First-principles data

DFT (r2SCAN) run on Ta2FeGe6 in Immm finished: magnetic moment = 0.19 μB/atom
r2SCAN+rVV10 run on trigonal KY₁₄Zr₇Ni₁₄Si₁₄Cl₁₄ in P-3 finished: magnetic moment = 0.00 μB/atom
DFT (r2SCAN) run on Ba3Ru2O6(O2)3 in C2/m, (001) surface finished: surface energy = 0.59 J/m2
r2SCAN+rVV10 run on rhombohedral SrGaSbO in R3m finished: bulk modulus = 56 GPa
PBE0 run on CuInS2 in P1 finished: magnetic moment = 0.00 μB/atom
DFT (r2SCAN) run on tetragonal TiAg₂Al₅ in I4/mmm finished: volume = 16.0 Å³/atom
hybrid DFT (HSE06) run on BaMg2ZnGa2Ge2O10F2 in C2 finished: volume = 13.3 Å³/atom
r2SCAN+rVV10 run on cubic AmTe in Fm-3m finished: density = 9.32 g/cm³, energy above competing phases = -172 meV/atom, cohesive energy = 4.27 eV/atom, states at Fermi level = 0.20 per eV per atom